- ZnRhSi<sub>2</sub> (P4/nmm): PBEsol+DMFT max. long-lived d moment (PM state) 0.042 Bohr magnetons, highest instantaneous on-site magnetic moment of the d electrons 1.114 Bohr magnetons, m*/m<sub>band</sub> 1.024
- Rh<sub>2</sub>Cu<sub>2</sub>Zn (R-3m): PBEsol+DMFT max. long-lived d moment (PM state) 0.147 Bohr magnetons, highest instantaneous on-site magnetic moment of the d electrons 1.281 Bohr magnetons, m*/m<sub>band</sub> 1.183
- Ta<sub>4</sub>Nb<sub>4</sub>Mo (I4/mmm): PBEsol+DMFT max. long-lived d moment (PM state) 0.131 Bohr magnetons, highest instantaneous on-site magnetic moment of the d electrons 1.734 Bohr magnetons, m*/m<sub>band</sub> 1.068
- NiPtSi<sub>2</sub> (Pmn2<sub>1</sub>): PBEsol+DMFT max. long-lived d moment (PM state) 0.037 Bohr magnetons, highest instantaneous on-site magnetic moment of the d electrons 0.981 Bohr magnetons, m*/m<sub>band</sub> 1.082